DFT results

tin germanide Sn₃Ge₄ [P1̄], Si_Sn (site 3 of 3), 1 in 12 by r2SCAN => near-Fermi-level density of states (DOS, window half-width ≈ 0.4 eV) 0.049 states/eV per atom
W₂NbS₅Te [Cm] by GFN1-xTB (tight binding) => near-Fermi-level density of states (DOS, window half-width ≈ 0.4 eV) 0.580 states/eV per atom